{"compound": "NiSi", "space_group": "C2/m", "method": "r2SCAN", "mean distance from the Ni site to its 4 nearest neighbours [Å]": 2.290}